SbAsTeSe₂ [Cm] was studied in r2SCAN+D3(BJ), where its frequency of the highest optical mode at Γ in the computed cell equals 239.1 cm⁻¹ and its energy relative to the composition-weighted average of SbAsTe₃ and SbAsSe₃ in their C2/m forms equals -5.268 meV per atom.
Within PBEsol, CaCuSi₃ [I4mm] is found to have a near-Fermi-level density of states (DOS, window half-width ≈ 0.2 eV) of 0.200 states/eV per atom, a polarization-averaged intraband plasma energy of 5.687 eV, an in-plane Drude plasma frequency of 6.685 eV, a free-carrier plasma energy in the c direction of 2.766 eV, a (ρλ)_avg over directions of 16.90 10⁻¹⁶ Ω m² and a ρλ perpendicular to the c-axis of 12.73 10⁻¹⁶ Ω m².